crystal, case, method, remark, result
"Si(100)-(2×1), with one Cl on each dimer atom", "etch step (*Si)2SiCl2 + HCl(g) → (*Si)SiCl3 + *SiH (HCl breaking the Si-Si back bond; once the site has reacted with 1 HCl), 1.18 nm² cell", rev-vdW-DF2//r2SCAN+rVV10, not checked against measurements; includes the strain of a crowded layer, adsorption energy before reaction (negative if bound) -0.17 eV; ΔE from the separated reactants to the product -0.50 eV
hydroxylated (0001) surface of α-quartz SiO₂ with 9.7 geminal Si-OH groups per nm², "etch step (*O)2SiF2 + H2(g) → (*O)SiHF2 + *OH (H2 breaking the Si-O back bond), in-plane cell area of 1.44 nm²", rev-vdW-DF2//r2SCAN+rVV10, not checked against measurements, reactant adsorption energy (negative if bound) -0.08 eV; reaction energy ΔE_r (product relative to isolated reactants) 0.99 eV; E(product) − E(separated reactants) at the best site found 0.84 eV